Computed values

## B4-type ZnO with 50% of its cation sites occupied by Mg, columnar dopant ordering along the c axis, stress-free, Zn24Mg24O48 cell, single domain
PBEsol results
remark: not checked against measurements
piezoelectric constant e33: 1.45 C/m²
piezoelectric constant e31: -0.63 C/m²
piezoelectric constant e15: -0.46 C/m²
piezoelectric constant e31,f of a clamped film: -1.44 C/m²

## reaction CH2C(O)CHC(C)O* + O* → CHC(O)CHC(C)O* + OH* on the Mo(111) surface
optB88-vdW//rev-vdW-DF2 results
remark: not checked against measurements
reaction energy (each species adsorbed separately): 0.72 eV

## Si_Cu in a-Cu50Ta50, mean over sites
r2SCAN results
remark: not checked against measurements; a learned potential made the glass; only 2 sites gave a value
substitution energy (against bulk Si and bulk Cu): -1.14 eV

## HfBr4 adsorbed on hydroxylated monoclinic ZrO2(-111), with 4.5 bridging OH per nm², coverage 0.75 per nm², intact
ωB97M-V//r2SCAN+rVV10 results
remark: not checked against measurements; a bond of the surface opens
adsorption energy (negative if bound): -3.68 eV

## an isolated pair of neutral Se and Rh atoms, lowest electronic state found, relative to the separate atoms
scalar-relativistic ωB97M-V results
remark: not checked against measurements
interaction energy (0.7 Å apart): 716.2 eV
interaction energy (0.8 Å apart): 441.7 eV
interaction energy (0.9 Å apart): 276.9 eV
interaction energy (1 Å apart): 172.3 eV
interaction energy (1.1 Å apart): 105.6 eV
interaction energy (1.2 Å apart): 64.35 eV

## amorphous HfO2 with 6.7 OH/nm², reaction O-H* + HfCl4 → O-HfCl3* + HCl at a full inhibitor layer of benzenethiol (bound by PhSH + OH* → C6H5S* + H2O; 4.2 per nm²), less one molecule per cell,, 1.19 nm² cell, gas at 10 Pa
transition-state theory on HSE06-D3(BJ)//r2SCAN+rVV10 results
remark: not checked against measurements; a higher saddle may lie on the way; no saddle was found; one patch of a glass that a learned potential made; the products lie above the transition state; with estimated vibrations
log10 of the net rate per site in s⁻¹, ignoring competing reactions (150 °C): -6.0
log10 of the net rate per site in s⁻¹, ignoring competing reactions (250 °C): -2.1
log10 of the net rate per site in s⁻¹, ignoring competing reactions (350 °C): -1.2

## gaseous CrOBr3, name: tribromooxochromium
ωB97X-D3(BJ) results
zero-point energy: 0.181 eV
lowest harmonic wavenumber: 47 cm-1
highest harmonic wavenumber: 1184 cm-1

## β-Si3N4 (space group P63/m, hexagonal), platinum interstitial defect (Pt_i), charge 0
r2SCAN results
remark: such values missed their lab check; the frozen core may make Si's shifts 10 to 20% too large
initial-state Si 2p binding-energy shift from the perfect crystal (mean over 3 atoms 2.7 Å from the defect's centre): 0.18 eV
initial-state Si 2p binding-energy shift from the perfect crystal (mean over 4 atoms 3.1 Å from the defect's centre): 0.15 eV

## the a fault with a vector of about [0.7 -0.7 0.5], which began as the antiphase boundary on (1 1 0) with displacement vector 1/2[1 -1 1] in CsCl-type NiAl
LAK + Landauer transport results
remark: the same calculation in r2SCAN missed its lab check on pure metals' clean boundaries; it slid to another displacement vector as it relaxed
specific resistance: 0.407 fΩ m²
mean electron reflection probability: 29.5 %
Landauer conductance per area: 0.7245 ×10¹⁵ S/m²

## surface reaction Ta(CO)3_ads → Ta(CO)2_ads + CO_ads on TaSi2(10-12), Si termination
r2SCAN+rVV10//rev-vdW-DF2 results
remark: the same calculation in rev-vdW-DF2 missed its lab check
activation barrier from the adsorbed reactant: 0.42 eV

## pair of neutral Si and Tc atoms in vacuum, lowest electronic state found, relative to the separate atoms
scalar-relativistic ωB97M-V results
remark: not checked against measurements
interaction energy (0.2 Å apart): 10931.0 eV
interaction energy (0.25 Å apart): 6694.7 eV
interaction energy (0.3 Å apart): 4380.5 eV
interaction energy (0.35 Å apart): 3037.4 eV
interaction energy (0.4 Å apart): 2184.3 eV
interaction energy (0.45 Å apart): 1569.1 eV

## gaseous GaMe(vinyl), name: methyl(vinyl)gallium
ωB97M-V//ωB97X-D3(BJ) results
remark: not checked against measurements
vertical ionization energy: 7.08 eV
adiabatic ionization energy: 5.94 eV
vertical electron affinity: 0.62 eV
adiabatic electron affinity: 1.15 eV
anion vertical detachment energy: 1.47 eV